{"compound": "gas-phase dissociative electron attachment e⁻ + Ru(acac) → Ru + acac⁻", "system": "acac: acetylacetonato", "method": "B2GP-PLYP-D3(BJ)//ωB97X-D3(BJ)", "remark": "not checked against measurements; a ground state's spin is unsure; an atom's spin-orbit lowering may be too small", "thermochemical threshold energy at 0 K [eV]": 0.57}
{"compound": "initially bare Ru(0001), after adsorbing 15.9 F per nm²", "system": "reaction HF(g) → F(surface) + 1/2 H2(g), 0.76 nm² cell", "method": "rev-vdW-DF2//r²SCAN+rVV10", "remark": "r2SCAN+rVV10 missed its lab check", "mean reaction energy (from zero up to this coverage) [eV]": 0.05}
{"compound": "gas-phase reaction SeMeEt → SeMe + Et", "method": "PBE0-D3(BJ)", "bond dissociation enthalpy at 298 K [kJ/mol]": 249.5, "reaction entropy at 298 K and 1 bar [J/(mol K)]": 170}
{"compound": "monoclinic (P21/c) HfO2 with Mg on 3.12% of the cation sites and compensating vacancies on 1.56% of the O sites", "system": "clamped to the polar phase's (001) plane at -3% biaxial strain, in its own lowest orientation, one quasi-random Hf31MgO63 cell", "method": "PBEsol", "remark": "not checked against measurements", "mean static permittivity (at fixed strain)": 16.9, "static permittivity normal to the film (at fixed strain, with its long axis along the film's normal and its twofold axis in the film's plane)": 14.8, "mean optical permittivity": 4.94, "lowest principal static permittivity (at fixed strain)": 14.4, "middle principal static permittivity (at fixed strain)": 17.6, "highest principal static permittivity (at fixed strain)": 18.7}
{"compound": "nitrogen vacancy (V_N) in the vicinity of the Al2O3/GaN(0001) interface", "system": "0.9-Å depth in GaN relative to interface 2, (000-1) (N-polar) GaN face adjoining Al2O3, bonded to 1 Al plus 3 Ga atoms", "method": "r2SCAN", "remark": "one site in one model; a metastable level in HSE06; not converged with the cell's size; the same calculation in HSE06 missed its lab check", "transition level above valence band of GaN (+3/+2) [eV]": 0.23}
{"compound": "clean C54 TiSi2(001) surface", "system": "surface Ti atom (bonded to 8 Si, and to S of the adsorbate; level with the adsorbate-free surface's top heavy atom) beside intact adsorbed MeSH, adsorption density 0.64 nm⁻²", "method": "r²SCAN+rVV10", "remark": "the thin slab distorts; the surface is metastable, as it has a lower form", "shortest bond length Ti-Si [Å]": 2.56, "longest bond length Ti-Si [Å]": 2.89, "bond length Ti-S (to the adsorbate) [Å]": 2.57}
{"compound": "the aqueous cleavage of the Si-N bond of Si(NH2)2F-NHSiH3 (a cluster model of silicon nitride) by HF2⁻", "system": "3 further explicit waters, etchant at 1 mol/L, associative path", "method": "ωB97M-V/SMD//B3LYP-D4", "remark": "this method missed its lab check", "Gibbs energy of the third intermediate relative to the separated reactants (adduct, 25 °C) [kJ/mol]": 1.0, "Gibbs energy of the fourth transition state relative to the separated reactants (H transfer, 25 °C) [kJ/mol]": 15.1, "Gibbs energy of the fourth intermediate relative to the separated reactants (adduct, 25 °C) [kJ/mol]": 13.8, "Gibbs energy of the fifth transition state relative to the separated reactants (Si-N breaks, 25 °C) [kJ/mol]": 17.0, "Gibbs energy of the product complex relative to the separated reactants (25 °C) [kJ/mol]": -47.5}
{"compound": "an isolated pair of neutral Na and Xe atoms", "system": "lowest electronic state found, spin-unrestricted", "method": "scalar-relativistic r²SCAN", "net number of unpaired spins (1.3 Å apart)": 1, "net number of unpaired spins (1.4 Å apart)": 1, "net number of unpaired spins (1.5 Å apart)": 1, "net number of unpaired spins (1.6 Å apart)": 1, "net number of unpaired spins (1.8 Å apart)": 1, "net number of unpaired spins (2 Å apart)": 1}
{"compound": "bare TiN(100)", "system": "reaction Mo(PhEt)2 → C16H19Mo* + H* (by C-H scission, on the surface's metal atoms; Mo(PhEt)2 = bis(ethylbenzene)molybdenum), 1.16 nm² cell", "method": "rev-vdW-DF2//r²SCAN+rVV10", "remark": "r2SCAN+rVV10 missed its lab check on barriers; crowded by its periodic images", "activation barrier (from the adsorbed state) [eV]": 1.20}
{"compound": "Ga-substituted BaTiO3 perovskite (2 Ga replacing Ti, 1 O vacancy, 8-f.u. cell)", "system": "lowest-energy configuration found, zero stress, space group P4mm, pseudocubic axes with a ≤ b ≤ c", "method": "PBEsol", "remark": "the same calculation in PBEsol on the r2SCAN+rVV10 structure missed its lab check", "optical permittivity along a": 5.88, "optical permittivity along b": 5.88, "optical permittivity along c": 5.29}
{"compound": "nitrogen substituting for oxygen in amorphous InGaZnO4 with a low density of 5.24 g/cm³", "system": "at an O site with original Zn–O bonds of 2.02 and 2.04 Å and In–O bonds of 2.22 and 2.23 Å", "method": "DD-PBE0", "remark": "a learned potential made the glass; not checked against measurements, and a related check on crystals missed; a single hole may be bound too weakly; one site in one model; includes a lasting rearrangement of the glass", "effective correlation energy U [eV]": -0.26}
{"compound": "the gas-phase reaction CH3CH(CH3)NH2 → CH3CHCH3 + NH2", "method": "a collision-limit estimate on ωB97M(2)//PBE0-D3(BJ) with Lindemann falloff", "remark": "not checked against measurements", "log10 of an upper bound on the rate constant in s⁻¹ (300 °C, in 100 Pa of N2)": -13.7}